{"formula": "PbPd2Ho", "sg": "Fm-3m, no. 225", "xc": "a learned potential, quasi-harmonic to first order, on a structure that the potential relaxed and DFT didn't", "orientationally averaged coefficient of linear thermal expansion α at 300 K from a machine-learned interatomic potential [ppm/°C]": 17.6, "average coefficient of linear thermal expansion between 300 and 1000 K from a machine-learned interatomic potential [ppm/°C]": 17.8, "mean Grüneisen constant at 300 K using a machine-learned force field": 2.91, "αV KT (300 K, ML potential) [MPa/K]": 6.15, "a-axis CTE at 300 K (MLIP) [ppm/°C]": 17.6, "MLIP-predicted axial thermal expansion coefficient αb at 300 K [ppm/°C]": 17.6}